First-principles data

compound, space group, case, theory, CBM effective mass [m_0], measured
Na2BiSbO4, #1, -, RPBE+D3, 0.47, -
Ge2Si3, C2/m, "+2% biaxial strain in the (001) plane, other dimensions held", GFN1-xTB (tight binding), 0.29, -
AlSb, F-43m, +3% biaxial strain in the (110) plane, mBJ, 0.19, unstrained AlSb (F-43m): electron mass = 0.3 m_e (optical)
W2S3Se, P3m1, +2% uniaxial strain along [11-20], GFN1-xTB (tight binding), 0.58, -
SnS2 (tin(IV) sulfide), -, "ultrathin sheet, strained +4% along both in-plane axes", TPSS, 0.42, -
Sc2GaN3, #164, -, r²SCAN, 0.42, -
AuCu2I3, #156, uniaxial strain ∥ [11-20]: +2.4%, GLLB-SC, 0.14, -
ordered Sn0.2Si0.8C, #8, uniaxial strain ∥ [010]: -1%, GFN1-xTB (tight binding), 0.42, -
Ba2ZrSnO6, #123, +2.4% equibiaxial strain in (110), LAK, 0.39, -
ordered Ge0.5Si0.5O2, #9, -2.4% equibiaxial strain in (001), LDA, 0.62, -
WMoTe4, P-6m2, -2.25% biaxial strain in the (0001) plane, rev-vdW-DF2, 0.40, -
ordered InGa0.5Al0.5S3, #146, "88% unlike-species pairs, R3 ordering", GGA-PBEsol, 0.11, -